First-principles data

tetragonal FePd2Zn (110) (P4/mmm), film thickness 5.9 Å by HSE06 => work function 4.45 eV
hexagonal Ti4AuAsN2 (11-20) (P-6m2), film thickness 4.6 Å by r2SCAN => work function 3.80 eV
Cu3Sn (P63/mmc), W substituting for Cu, 1 in 18 by HSE06 (remark: doubtful) => substitution energy 2.56 eV
tetragonal PdAuAgIn (100) (I-4m2), film thickness 10.4 Å by HSE06 (remark: doubtful) => density of states within about 0.2 eV of the Fermi level 0.312 states/eV per atom
2H-SiC (P63mc), hydrogen-on-silicon substitution (HSi), 1 in every 24 substituted by MGGAC => net spin moment of the cell 3.001 μB, largest spin moment on one atom 0.395 μB
monoclinic Ba2ZnSn (010) (P21/m), film thickness 12.0 Å by PBEsol => surface energy 0.59 J/m2
tetragonal ScPt2Si2 (P4/nmm), antimony-on-silicon substitution (SbSi) (4-fold site), 1 in every 16 substituted by PBEsol => substitution energy 1.57 eV
Rh8Pt, thin (110)-oriented layer, ≈11-Å-thick layer, film plane {100} in the underlying cubic frame, outermost Rh exchanged for Co by HSE06 => theoretical band gap 0.00 eV
TiV3In2C2 (P3m1), Ta substituting for Ti, 1 in 4 by r2SCAN => density of states within about 0.4 eV of the Fermi level 0.595 states/eV per atom
Mo3Ge2Si4 (I4/mmm), (110) surface, 9.1 Å film by HSE06 (remark: doubtful: it includes the strain energy of another functional's geometry) => surface energy 2.31 J/m2
tetragonal Sc2ZrCo3 (P4/mmm) by PBEsol => density of states within about 0.2 eV of the Fermi level 0.649 states/eV per atom, spin polarisation near the Fermi level 13.58 %, shear modulus (Hill average) 60.04 GPa, Young's modulus (Hill average) 156.5 GPa, elastic constant C11 223.0 GPa, elastic constant C12 98.36 GPa
tetragonal BaSrGe2N4 (I-4) by PBEsol => elastic constant C33 114.4 GPa, elastic constant C44 60.69 GPa, highest zone-centre vibration of the computed cell 758.6 cm⁻¹, Poisson's ratio (Hill average) 0.305, longitudinal speed of sound in a polycrystal 5.543 km/s, transverse speed of sound in a polycrystal 2.937 km/s
rhombohedral Sc3Pd2 (R-3), tungsten-on-scandium substitution (WSc) (10-fold site), 1 in every 18 substituted by HSE12s => density of states within about 0.4 eV of the Fermi level 0.762 states/eV per atom
rhombohedral La2Rh3Al (R-3m), neutral lanthanum-site vacancy (VLa), 24-atom host supercell, chemical potentials taken from the elemental phases by r²SCAN+SOC => defect formation energy 2.02 eV
cubic HfFe4Al (F-43m), zirconium-on-hafnium substitution (ZrHf), 1 in every 4 substituted by HSE06 (remark: doubtful: it includes the strain energy of another functional's geometry) => substitution energy -0.14 eV
tetragonal Y2BiO2 (I4/mmm) by PBEsol => lattice constant a 3.836 Å, lattice constant c 13.34 Å; vs experimental value: a = 3.873, c = 13.264 Å (ThCr2Si2 type, polycrystal, nominal O content x = 1.6, excess interstitial O, powder XRD Rietveld)
trigonal Hf2ZrSnSe8 (P3m1), aluminum-on-tin substitution (AlSn), 1 in every 4 substituted by r²SCAN+D3(BJ) => substitution energy -0.39 eV
delafossite YCuO2 (R-3m), barium-on-yttrium substitution (BaY), 1 in every 7 substituted by HSE06 => theoretical widest gap near the Fermi level 3.330 eV, theoretical gap between filled and empty levels 0.000 eV, net spin moment of the cell 1 μB, largest spin moment on one atom 0.396 μB; vs experimental value: undoped YCuO2 (phase not stated): optical gap 3.5 eV
trigonal MgSc2SnO6 (10-10) (P-3m1), film thickness 8.7 Å by r²SCAN+D3(BJ)-ATM => theoretical band gap 1.84 eV
rhombohedral Co3Ga4 (0001) (R-3m), film thickness 6.4 Å by r²SCAN+rVV10 => density of states within about 0.2 eV of the Fermi level 0.614 states/eV per atom
triclinic Ag3Cu3P2S8 (P1), cobalt-on-copper substitution (CoCu) (site 2 of 3), 1 in every 6 substituted by PBEsol => substitution energy 0.76 eV
Ni2InSn2, thin (100)-oriented layer, ~9 Å thick ({100} of the parent tetragonal lattice), outermost Sn replaced by Si by HSE06 => density of states within about 0.2 eV of the Fermi level 0.364 states/eV per atom
β-Nb2C (P-31m), (11-20) surface, 5.4 Å film by PBEsol => density of states within about 0.2 eV of the Fermi level 1.076 states/eV per atom
cubic LiZrPtGa (110) (F-43m), film thickness 4.4 Å by r2SCAN => theoretical band gap 0.00 eV
FeGa4 (Im-3m), neutral Fe-on-Ga antisite, 25-atom cell by r2SCAN => mean outward shift of the defect site's first shell of neighbours 0.069 Å, largest shift of a host atom 0.350 Å
cubic BaPt4In (F-43m), neutral platinum-site vacancy (VPt), simulation box of 24 atoms by HSEsol => density of states within about 0.4 eV of the Fermi level 0.327 states/eV per atom
cubic TiOsRuSi (F-43m), gallium-on-silicon substitution (GaSi), 1 in every 8 substituted by PBEsol => density of states within about 0.4 eV of the Fermi level 0.224 states/eV per atom
famatinite-type InGa3P4, germanium-on-indium substitution (GeIn), 1 in every 4 substituted by MACE-MPA-0 (machine-learned potential) => substitution energy 0.84 eV
trigonal Sr3Ag2Zn2P4 (P-3m1), arsenic-on-phosphorus substitution (AsP) (3-fold site), 1 in every 12 substituted by PBEsol => substitution energy 0.13 eV
WMoSiGe3 (Cm), (010) surface, 9.8 Å film by vdW-DF3-opt2 => density of states within about 0.2 eV of the Fermi level 0.560 states/eV per atom
Ni5CuAl4 (P4/mmm) by PBEsol (remark: doubtful) => density of states within about 0.2 eV of the Fermi level 0.493 states/eV per atom
tetragonal YCoSi (P4/nmm), neutral silicon-on-cobalt antisite defect (SiCo), simulation box of 24 atoms by LDA => density of states within about 0.4 eV of the Fermi level 0.862 states/eV per atom, net spin moment of the cell 0.017 μB, largest spin moment on one atom 0.003 μB